According to HISS, KTlO2 (R-3m) has a calculated band gap of 2.77 eV.